DFT results

ωB97X-D3(BJ) predicts that the pre-reactive complex for the protonolysis reaction Al(CH3)2Cl + PH3 → Al(CH3)(PH2)Cl + CH4 in the gas phase (multiplicity = 1) has a scissile Al–C bond distance of 1.95 Å, a Mayer bond order of the reaction's scissile Al–C bond of 1.07, a scissile H–P bond distance of 1.41 Å, a Mayer bond order of the reaction's scissile H–P bond of 0.96, a d(Al–P) for the bond formed by the reaction of 2.52 Å and an Al-P MBO (bond formed on reaction) of 0.46.

ωB97X-D3(BJ) gives the product complex of the gas-phase ligand exchange YCp3 + AlCl3 → YCp2Cl + AlCpCl2 (multiplicity = 1) a d(Al–C) for the bond formed by the reaction of 2.23 Å and an Al-C MBO (bond formed on reaction) of 2.21.

ωB97X-D3(BJ) gives the transition state of the gas-phase ligand exchange MoCp2Cl2 + AlH3 → MoHCpCl2 + AlH2Cp (triplet PES, step 2/2) a d(Al–C) for the bond formed by the reaction of 2.08 Å and an Al-C MBO (bond formed on reaction) of 1.30.

ωB97X-D3(BJ) gives the reactant complex of the gas-phase ligand exchange Co(CH2CHCH2)(CO)3 + Al(C2H5)3 → Co(C2H5)(CO)3 + Al(CH2CHCH2)(C2H5)2 (singlet) a d(Al–C) for the bond formed by the reaction of 3.12 Å and an Al-C MBO (bond formed on reaction) of 0.04.

ωB97X-V predicts that the transition state of the gas-phase ligand exchange W(CH3)6 + AlH3 → WH(CH3)5 + AlH2(CH3) (singlet path, step 1 of 2) has a d(Al–C) for the bond formed by the reaction of 2.61 Å and an Al-C MBO (bond formed on reaction) of 0.19.